compound  space group  functional  remark  formation energy [eV per atom]  experimental value
MoSi2-type AlAu$_2$  -  GGA-PBEsol  -  -0.4  AlAu2 (γ): formation enthalpy = -104.7 kJ/mol
ScNbS4  P2/m  PBE+D3(BJ)  -  -1.4  -
Si3C2Ge  I-4m2  MACE-MPA-0 (machine-learned potential)  doubtful: it relaxed to a cell whose proportions differ from the given one's by over 8%  0.0  -
In$_3$Lu$_2$N$_5$  Immm, No. 71  GGA-PBE  doubtful  -0.6  -
In$_4$Se$_3$S  P3m1, No. 156  optB86b-vdW  doubtful: it includes the strain energy of another functional's geometry  -0.5  -
Ti$_6$CN$_5$  C2/m, No. 12  DFT-LDA  doubtful: it includes the strain energy of another functional's geometry  -2.0  -
SnCu$_2$Ag$_2$Ni$_8$Sb$_3$  I4/mmm, No. 139  GGA-PBEsol  -  -0.1  -
AlTaO4  P2/c  GGA-PBE  -  -2.9  -
Ga2AlInS6  R3  r2SCAN meta-GGA  doubtful: it includes the strain energy of another functional's geometry  -0.8  -
V$_4$NbSi$_3$  I4/mcm, No. 140  revTPSS  doubtful: it includes the strain energy of another functional's geometry  -0.6  -
InAlP2  Cm  PBE+D3(BJ)  doubtful: it includes the strain energy of another functional's geometry  -0.4  -
CdInAlO4  R3m  GGA-PBE  -  -1.9  -